| compound | space group | case | functional | remark | result |
|---|---|---|---|---|---|
| CaZrPd4P4 | C2/m | +0.5% biaxial strain in the (100) plane | GGA-PBE | - | density of states within about 0.2 eV of the Fermi level 0.346 states/eV per atom; energy relative to the unstrained cell 0.308 meV/atom; mean in-plane stress, positive in tension 0.688 GPa |
| YAuO3 | R32 | using the YInO3 cell parameters | GGA-PBE | - | density of states within about 0.2 eV of the Fermi level 0.911 states/eV per atom |
| NbMoS4 | - | sheet | LDA | - | density of states within about 0.2 eV of the Fermi level 0.491 states/eV per atom |
| ZrTi3Si4 | Pm | - | vdW-DF-cx | - | density of states within about 0.2 eV of the Fermi level 0.302 states/eV per atom |
| W2MoGe3Si3 | I4mm | (001) in-plane biaxial strain of +2%, no out-of-plane cell relaxation | r²SCAN | doubtful: the average over energy may be far from the value at the Fermi level itself, and can even change the other way | density of states within about 0.2 eV of the Fermi level 0.121 states/eV per atom |
| Ta3TiC4 | Pm-3m | - | GGA-PBE | - | density of states within about 0.2 eV of the Fermi level 0.294 states/eV per atom |
| Fe2PCl | P4mm | [110] axis strained uniaxially by +1% | rev-vdW-DF2 | - | density of states within about 0.2 eV of the Fermi level 0.694 states/eV per atom; mean Fermi velocity 2.282 10⁵ m/s; spin polarisation near the Fermi level -24.06 %; largest spin moment on one atom 2.084 μB; energy relative to the unstrained cell 0.788 meV/atom; uniaxial stress, positive in tension 1.591 GPa |
| MnFePtPd | Cmmm | +2% biaxial strain in the (001) plane | GGA-PBEsol | - | density of states within about 0.2 eV of the Fermi level 0.987 states/eV per atom; spin polarisation near the Fermi level -50.56 %; largest spin moment on one atom 3.576 μB; energy relative to the unstrained cell 12.14 meV/atom; mean in-plane stress, positive in tension 6.911 GPa |
| CaPbTi2S6 | P4/mmm | using the SrPbTi2S6 cell parameters | PW91 | - | density of states within about 0.2 eV of the Fermi level 0.302 states/eV per atom |
| PdNi3Si4 | Pm | biaxial ε∥ = +0.75%, (001) plane | GGA-PBE | - | density of states within about 0.2 eV of the Fermi level 0.260 states/eV per atom |
| zinc-blende indium bismuthide | - | biaxial ε∥ = -2.4%, (110) plane | AM05 | doubtful | density of states within about 0.2 eV of the Fermi level 0.091 states/eV per atom |
| PdAuSn8 | C222 | -1% biaxial strain in the (001) plane | GGA-PBE | - | density of states within about 0.2 eV of the Fermi level 0.396 states/eV per atom; mean in-plane stress, positive in tension -1.064 GPa |